DFT results

Formula	Symmetry	System	Theory	Remark	Result	expt.
HfTa4VC4	P2/m	neutral C vacancy (next to 2 Hf, 3 Ta and 1 V), 30-atom cell	HSE06	-	density of states within about 0.4 eV of the Fermi level 0.296 states/eV per atom	-
Ti2Sn	P63/mmc	-	LDA	-	density of states within about 0.4 eV of the Fermi level 0.979 states/eV per atom	-
Cd3Mg2S4Se	Imm2, No. 44	-	HLE16	-	mean electron mass 0.30 m_e	-
Mo2Nb2CN3(110) surface	P2/m, No. 10	film thickness 12.7 Å	r2SCAN+rVV10	-	surface energy 2.8 J/m2	-
L12 Ir3Ta	Pm-3m, No. 221	substitutional iron impurity at the iridium site, site fraction 1/24	r2SCAN	-	density of states within about 0.4 eV of the Fermi level 0.397 states/eV per atom	-
C15 Os2Th	-	substitutional iron impurity at the osmium site, site fraction 1/16	PBEsol	-	density of states within about 0.4 eV of the Fermi level 0.995 states/eV per atom; spin polarisation near the Fermi level -3.52 %; net spin moment of the cell 1.671 μB; largest spin moment on one atom 1.965 μB	-
AsP3	Pm, No. 6	-	r2SCAN+D3(BJ)	doubtful: the cell's symmetry or starting geometry may have kept it from a lower structure	mean spacing of the layers 3.950 Å	-
Pb3Au(110) surface	I-42m, No. 121	film thickness 8.5 Å	PBEsol	-	surface energy 0.5 J/m2	-
Ni2Co2Ru(100) surface	C2/m, No. 12	film thickness 10.8 Å	PBEsol	-	computed band gap 0.0 eV	-
calcium zirconate	R3c, No. 161	-	PBEsol	-	elastic Debye temperature 573.9 K	-
BaZnAl3	I-4m2	(100) surface, 8.9 Å film	HSE06	-	computed band gap 0.0 eV	-
Y6CSe5	C2/m	(010) surface, 17.8 Å film	HSE06	-	computed band gap 0.0 eV	-
Al5InSb6	Pm, No. 6	-	HSE06@PBE	-	computed band gap 1.6 eV	-
cubic calcium fluoride(311) surface	-	film thickness 16.3 Å	r2SCAN+D4	-	surface energy 1.2 J/m2	CaF2 (Fm-3m): surface energy 0.45 J/m² (experimental)
InHgTlBr6	P312, No. 149	-	r2SCAN	-	computed band gap 2.4 eV	-
wolframite-type indium vanadate(001) surface	P2/c, No. 13	film thickness 7.4 Å	HSE06	-	computed smallest direct gap 3.287 eV	-
Pd2PtGe4(10-11) surface	R-3m, No. 166	film thickness 13.5 Å	GAM	-	density of states within about 0.2 eV of the Fermi level 0.388 states/eV per atom	-
Ga2AgAu5	I4/mcm, No. 140	substitutional copper impurity at the silver site, site fraction 1/4	HSE06	-	substitution energy -0.1 eV	-
La2PtGa	P21/m	(010) surface, 13.0 Å film	HSE06	-	work function 3.1 eV	-
Au2CsP(010) surface	Cmcm, No. 63	film thickness 21.6 Å	PBEsol	-	electron affinity 2.5 eV	-
HgCuF5	C2/m, No. 12	substitutional cadmium impurity at the mercury site, site fraction 1/4	SCAN0	doubtful	computed widest gap near the Fermi level 3.498 eV	-
CsICl6	R-3m, No. 166	-	r2SCAN	-	hole mass (harmonic mean over directions) 1.030 m_e; median energy of the optical transitions 4.667 eV	-
Ir2SrB2	Fddd, No. 70	substitutional carbon impurity at the boron site, site fraction 1/12	optB88-vdW	doubtful: it includes the strain energy of another functional's geometry	substitution energy 1.6 eV	-
Sr2OTe	Cmcm, No. 63	substitutional bromine impurity at the tellurium site, site fraction 1/8	r2SCAN	-	lattice constant a 4.228 Å; lattice constant b 14.83 Å; lattice constant c 7.288 Å; mean distance from the doped site to its 17 nearest neighbours 3.851 Å; change in volume per atom 0.170 %	-